First-principles data

formula & case & theory & remark & initial-state contribution to the O 1s binding energy shift from the average over O atoms in the defect-free film [eV] & O 1s BE shift (initial state only, same atom, defective minus pristine) [eV] \\
\hline
amorphous Ga$_{2}$O$_{3}$ & O atom (bonded to 3 Ga; 3.44 Å from the defect) at interstitial H (charge -1; as H on metal; nearest metals Ga at 1.5 Å, Ga at 2.5 Å, Ga at 2.8 Å, Ga at 3.0 Å and Ga at 3.2 Å) & r²SCAN & not checked against measurements; a learned potential made the glass; usually not the lowest form at this charge; includes a lasting rearrangement of the glass; without the cell's charged background, about 0.2 eV higher per unit of positive charge; with the core hole its sign may differ & -0.19 & -0.11 \\